rhombohedral Rh$_{3}$NiNa$_{3}$S$_{8}$ (R-3m, #166) / r²SCAN + SOC / SOC-corrected r2SCAN band gap: 0.55 eV
Ba3MoO6 (P21/c) / r²SCAN + SOC / SOC-corrected r2SCAN band gap: 2.56 eV
hexagonal strontium zinc oxysulfide (P6$_{3}$mc, #186) / r²SCAN + SOC / SOC-corrected r2SCAN band gap: 3.12 eV
monoclinic RaC$_{2}$O$_{4}$·H$_{2}$O (C2/m, #12) / r²SCAN + SOC / SOC-corrected r2SCAN band gap: 3.62 eV